ZrCo5 (space group F-43m, cubic); OFR2; total magnetic moment per atom 1.11 μB per atom
Co4Au5 (space group I4/mmm, tetragonal), moments aligned ferromagnetically; DFT-LDA; total magnetic moment per atom 0.80 μB per atom
Tl2MnSnTe4 (space group I-42m), +2% biaxial strain in the (001) plane; MN15-L; total magnetic moment per atom 0.00 μB per atom
double perovskite barium manganese tungstate; DFT (PBEsol) (remark: not the ground state); total magnetic moment per atom 0.50 μB per atom